Computed values

Formula  System  Functional  Remark  Passivation reaction energy (negative if exothermic) exchanging atoms with grey As and Si (Fermi level at mid-gap of Si) [eV]
Si dangling bond (backed by two Si and one O) with As in place of the Si near the interface of HfO2/SiO2 on Si(001)  0.6 Å into the Si from interface 1, the upper (001) face of Si against SiO2  HISS  one site in one model; not checked against measurements  -0.06